The reaction Ge-Ge + HCl → Ge-Cl + H-Ge of one molecule with one Ge-Ge bond in GeSe in the amorphous state (at one 2.6 Å bond picked for a low transition state, with the attacked Ge bonded to 3 Se and 1 Ge, and the leaving Ge to 2 Se and 1 Ge at angles of 92° and 93° to the bond, in the product) was studied in r²SCAN+rVV10 (remark: a learned potential made the glass; the attacked bond doesn't fully break), where its Bader charge on the attacked Ge atom equals 0.96 e, its Bader charge of the leaving germanium equals 0.83 e, its Bader charge of the molecule-derived Cl equals -0.60 e and its net atomic charge of the transferred H from Bader analysis equals -0.24 e.
Within r²SCAN+rVV10, the reaction Ge-Se + HBr → Ge-Br + H-Se of one molecule with one Ge-Se bond in amorphous GeSe2 (at one 2.51 Å bond picked as typical, with the attacked Ge bonded to 3 Se and 1 Ge, and the leaving Se to 3 Ge at angles of 105° and 111° to the bond, before the molecule comes) (remark: a learned potential made the glass) is found to have a Bader charge on the attacked Ge atom of 0.73 e and a Bader charge of the leaving selenium of -0.54 e.